Calculated properties

Compound, Symmetry, Theory, Lattice parameter along the a axis [Å], c-axis length [Å], Mass per unit volume [g/cm³], Nearest-neighbor distance averaged over all atoms [Å]
Al1 Pd6 Ta1, No. 123, PBEsol, 3.883, 7.746, 12.03, 2.735